Calculated properties

r²SCAN+rVV10 shifted to the HSE06 gap gives orthorhombic TlCdCl3 (Pnma, no. 62) a photon energy hν at the 1 per micron onset of direct absorption of 4.45 eV, a calculated onset energy in excess of the band gap E_g of 0.44 eV, a photon energy hν at the 10 per micron onset of direct absorption of 5.00 eV, an optical absorption coefficient for vertical transitions at a wavelength of 589 nm of 0.00 per μm and an ideal PCE at 0.5 μm absorber thickness (direct transitions only) of 0.0 %.